{"compound": "ordered Hf0.5Zr0.5Mo2", "space_group": "F-43m, #216", "method": "r2SCAN meta-GGA", "shear modulus G [GPa]": 66, "modulus of elasticity in tension [GPa]": 179}
{"compound": "SrLa4Zn5", "space_group": "P4/mmm, #123", "method": "r2SCAN+rVV10", "remark": "the magnetic order is undecided", "largest atomic magnetic moment [μ_B]": 0.07, "J_s [T]": 0.00, "magnitude of the spin polarization at the Fermi level [%]": 1, "E(lowest non-FM order) − E(FM) [meV per magnetic atom]": 1}
{"compound": "HgNiO2", "space_group": "R-3m, #166", "method": "r2SCAN meta-GGA", "shear modulus G [GPa]": 29, "modulus of elasticity in tension [GPa]": 80}
{"compound": "Cr2AlC MAX phase", "space_group": "P63/mmc", "system": "(10-12) surface, no spin", "method": "DFT (PBEsol)", "E_surf [J/m^2]": 2.62}
{"compound": "Sr2CaTi3O9", "space_group": "P4/mmm, #123", "method": "HSE06 hybrid DFT", "formation energy from the elements [eV per atom]": -3.25}
{"compound": "ordered AgInTe0.5S1.5", "space_group": "C2, #5", "method": "AMSET without the carriers' screening of phonons (r2SCAN's bands fitted to HSE06's, with spin-orbit coupling)", "AMSET electron drift mobility at T = 600 K [cm²/Vs]": 146, "AMSET-calculated power factor (PF) at 600 K, maximised over electron concentration [μW/(cm K²)]": 4.8, "S (AMSET, n_e = 10¹⁹ cm⁻³, T = 600 K) [μV K⁻¹]": -164, "maximum figure of merit zT under electron doping at 600 K using an assumed lattice thermal conductivity": 0.24, "μ_e (AMSET, 600 K, second-best axis) [cm²/Vs]": 150, "intrinsic electron–polar-phonon scattering rate at 600 K [per ps]": 66.7}
{"compound": "InSiS3", "space_group": "P-31m, #162", "method": "HSE06 hybrid DFT", "calculated minimum direct band gap [eV]": 2.93, "calculated energy gap including spin-orbit interaction [eV]": 2.11}
{"compound": "RbLiCdSe2", "space_group": "I-4m2, #119", "system": "temperature: 300, mass of: Li, mass: 30.0", "method": "Boltzmann equation in r2SCAN, with Li's mass set to 30", "share of κ_lat due to interband phonon tunnelling at 300 K (r2SCAN, Boltzmann equation, mass substitution on one element) [%]": 7.99, "Γ_4ph/Γ_total of heat-carrying phonons at 300 K (r2SCAN, BTE, mass of one element changed) [%]": 21.1, "mean free path Λ_50 at which the normalized cumulative κ_lat reaches 0.5 (r²SCAN BTE, one element's mass modified, T = 300 K) [nm]": 12.7, "lattice thermal conductivity along the a axis at 300 K from the Boltzmann transport equation in r2SCAN with the atomic mass of one element changed [W m⁻¹ K⁻¹]": 1.30, "b-direction κ_ph at 300 K from the Peierls–Boltzmann equation at the r²SCAN level, with one element assigned a different atomic mass [W m⁻¹ K⁻¹]": 1.30, "lattice thermal conductivity along the c axis at 300 K (BTE, r2SCAN, one element's mass modified) [W m⁻¹ K⁻¹]": 0.62}
{"compound": "Sc2PtGe", "space_group": "P21/m, #11", "system": "(001) face", "method": "r2SCAN meta-GGA", "electron work function [eV]": 2.75}
{"compound": "fluorite CdF2", "system": "(111) face", "method": "r2SCAN meta-GGA", "valence band maximum below the vacuum level [eV]": 8.61, "measured": "CdF2 (Fm-3m): ionisation energy 11.7 eV (photoemission threshold, UPS)"}
{"compound": "Sr2PrInTe5", "space_group": "Cmc21, #36", "method": "r2SCAN+rVV10, without spin-orbit coupling", "effective mass of electrons [m_0]": 0.32}
{"compound": "Ba3Ti2O7", "space_group": "I4/mmm, #139", "method": "DD-r2SCANH with spin-orbit coupling", "calculated band gap [eV]": 3.90}
{"compound": "Nb2PdAl3", "space_group": "P63/mmc", "system": "(21-30) surface", "method": "r2SCAN meta-GGA", "E_surf [J/m^2]": 2.24}
{"compound": "ordered Zr0.5Ti0.5C", "space_group": "R-3m, #166", "method": "isotropic Eliashberg theory in r2SCAN", "superconducting transition temperature from isotropic Eliashberg theory [K]": 0.0}
{"compound": "Rb2BaO2", "space_group": "P-3m1, #164", "method": "r2SCAN+rVV10", "ρ [g/cc]": 4.67, "energy above the convex hull of competing phases [meV atom⁻¹]": 48, "cohesive energy [eV per atom]": 3.68}
{"compound": "Ba3Hf2O7", "space_group": "I4/mmm, #139", "method": "r2SCAN meta-GGA", "lattice contribution to the thermal conductivity at 300 K, maximized over direction (Boltzmann equation, r2SCAN functional) [W m⁻¹ K⁻¹]": 5.06}